Calculated properties

1. UCuSb2(100) surface (P4/nmm), t_film = 4.3 Å: LDA electron work function 4.7 eV
2. TaRh2(001) surface (Pnma), t_film = 4.1 Å: r²SCAN electron work function 4.2 eV
3. Zr2V3Pt(10-10) surface (P63/mmc), t_film = 13.2 Å: WC electron work function 3.1 eV
4. Y5Bi4S(001) surface (I4/m), t_film = 9.2 Å: MVS electron work function 3.4 eV
5. MgAgCu2(100) surface (I4/mmm), t_film = 9.6 Å: LDA (remark: doubtful: the k-mesh, or the interpolation on it, may be too coarse) electron work function 3.9 eV
6. ScAuIn(11-20) surface (P-6m2), t_film = 4.7 Å: r²SCAN electron work function 4.1 eV
7. HfPdCu(110) surface (I4mm), t_film = 9.5 Å: BLYP electron work function 3.5 eV
8. Au2GeBi2(001) surface (P-1), t_film = 9.0 Å: GGA-PBEsol (remark: doubtful) electron work function 4.0 eV
9. BaAg2GaGe(100) surface (P4/nmm), t_film = 6.8 Å: GGA-PBEsol electron work function 3.4 eV
10. Ta3Te2 (I4/mmm), sheet, 1 layer: r²SCAN+D3(BJ) (remark: doubtful) electron work function 3.7 eV
11. RhGe4(10-10) surface (P3121), t_film = 14.3 Å: optPBE-vdW electron work function 4.6 eV
12. Ni3Ge4 (C2/m), (001) surface, 14.0 Å film: HISS electron work function 4.6 eV